DFT results

MnPt3 in P4/mmm / WC (remark: not the ground state) / formation enthalpy: -0.2 eV per atom
Ti₃TaC₂N₂ in R3̄m, No. 166 / DFT-r2SCAN / cell volume per atom: 10 Å³ per atom
Au₃NbS₂Se₂ in Cmm2, No. 35 / PBEsol+DMFT / computed band-gap energy: 0.8 eV
VAu₂ in Cmcm, No. 63, uniaxial [100] strain of -4.5%, laterally clamped / DFT-PBEsol / magnetization M: 0.0 μB per atom
WInO4 in P-3m1 / DFT-HSE06 / computed minimum vertical band gap: 5.233 eV
Ta₂RhTe₆ in C2/m, No. 12 / PBEsol+DMFT / maximum dynamically screened moment of a d shell in the paramagnetic state: 0.027 μB / largest instantaneous d-electron local moment: 1.142 μB / quasiparticle mass enhancement: 1.011
C₆H₄ClNO₂ in P1̄, No. 2 / HISS / computed minimum vertical band gap: 5.072 eV
Ge₂S₃H₂ in R3̄, No. 148, under 4.5 GPa pressure / HSE06+D3 / lattice parameter a: 9.084 Å / unit-cell edge length c: 20.29 Å / crystallographic density Dx: 3.345 g/cc / mean NN distance: 1.804 Å / minimum first-shell coordination distance d_min of H: 1.498 Å / longest H–X distance (X = first-shell neighbor): 1.518 Å
BaCu₂O₂ in I4₁/amd, No. 141, ε_biax = +3% in the (110) plane / HSEsol / computed band-gap energy: 2.8 eV
NbNiPt in Pma2, No. 28 / MACE-MPA-0 (machine-learned potential) / formation enthalpy: -0.3 eV per atom
Ti₂CoCu in I4/mmm, No. 139 / DFT-r2SCAN (remark: doubtful; without LO-TO splitting) / highest optical phonon frequency at Γ: 280 cm⁻¹
Nd2MnReGe2 in P-4m2 / DFT-PBEsol / DOS near EF (about ±0.2 eV): 2.458 states/eV per atom / degree of spin polarisation around EF: 65.90 % / max. atomic spin moment ms: 3.136 μB
AlN in F-43m / SCAN+rVV10 / computed band-gap energy: 3.9 eV; vs lab value: band gap 5.34 eV (zincblende)
SrHfN2O8 in P-3 / DFT-PBEsol / lowest optical-branch frequency at the BZ center (negative for an imaginary mode): 54.58 cm⁻¹ / energy at which optical absorption first reaches 10 per micrometre: 4.091 eV / R at 589 nm: 11.31 % / index of refraction at 589 nm: 2.014 / 589 nm extinction coefficient: 0.000 / index of refraction at 193 nm: 1.811
SrPbHf2O6 in Imm2, +1.5% biaxial strain in the (100) plane / DFT-r2SCAN / energy at which optical absorption first reaches 10 per micrometre: 4.422 eV / R at 589 nm: 15.21 % / index of refraction at 589 nm: 2.278 / 589 nm extinction coefficient: 0.000 / index of refraction at 193 nm: 2.566 / 193 nm extinction coefficient: 1.416
CsPdO₆Br in P312, No. 149 / DFT-PBEsol / cell volume per atom: 16 Å³ per atom
HfSn₂S₂Se₄ in Cm, No. 8, under uniaxial strain of +2.4% in the [010] direction / r2SCAN+D3(BJ) / cell volume per atom: 25 Å³ per atom
AgSc₄AlSe₈ in P4̄2m, No. 111, under uniaxial strain of +2.4% in the [100] direction / SevenNet-l3i5 (machine-learned potential) / cell volume per atom: 31 Å³ per atom
2H-tungsten(IV) telluride, under uniaxial strain of +0.75% in the [112̄0] direction / vdW-DF-C09 / E(ε) − E(0): 0.758 meV per atom / uniaxial normal stress (compression negative): 1.258 GPa
CsKNa₂Mg₄As₄ in I4mm, No. 107 / mBJ / average electron effective mass: 0.26 m0
TaNb4N5 in R-3m / DFT-r2SCAN / DOS near EF (about ±0.2 eV): 0.456 states/eV per atom
RuPtCoAl₃ in P4mm, No. 99, ε_biax = -3% in the (001) plane / DFT-r2SCAN / DOS near EF (about ±0.2 eV): 0.356 states/eV per atom / degree of spin polarisation around EF: 22.42 % / max. atomic spin moment ms: 0.624 μB
Ca₂CoI₆ in P3̄1m, No. 162, under 1 GPa pressure / rev-vdW-DF2 / cell volume per atom: 35 Å³ per atom
AgCu₃Ga₃ in I4mm, No. 107 / r2SCAN+SOC / formation enthalpy: 0.0 eV per atom
Au₂CdGeS₄ in Pmn2₁, No. 31 / PET-OMat-S (machine-learned potential) / cell volume per atom: 25 Å³ per atom
KUO3 in Pm-3m / PBEsol+SOC / magnetization M: 0.2 μB per atom
AuSn4 in I41/a / DFT (LDA) / DOS near EF (about ±0.2 eV): 0.497 states/eV per atom
PbS₂O₈ in C2/m, No. 12 / DD-PBE0 / computed band-gap energy: 3.2 eV
RuGe in P6/mmm, No. 191, cell parameters taken from FeGe / HSEsol / magnetization M: 0.5 μB per atom
RhNi₂Pt₂ in C2/m, No. 12 / PBEsol+SOC / magnetization M: 0.4 μB per atom
lithium niobite (LiNbO₂) / DFT-HSE06 / computed minimum vertical band gap: 2.466 eV / reciprocal of the direction-averaged inverse hole effective mass: 0.627 m0
Y₂TaNbSn₂ in P4̄m2, No. 115 / DFT-r2SCAN / cell volume per atom: 24 Å³ per atom